{"compound": "InGaZnO₄ in a low-density amorphous state at 5.53 g/cm³", "system": "In atom (bonded to 5 O; to 6 O without the defect; 2.59 Å from the defect) at an O vacancy holding one H (charge +1; as H on metal; the missing O was bonded to 2 In, 1 Ga and 1 Zn; nearest metals Ga at 1.8 Å, In at 2.2 Å, In at 2.6 Å, Zn at 3.6 Å and Zn at 3.7 Å)", "method": "HSE06 on r²SCAN geometries", "remark": "such values missed their lab check, which had only other elements; a learned potential made the glass; includes a lasting rearrangement of the glass", "quadrupole coupling C_Q of ¹¹⁵In [MHz]": -221}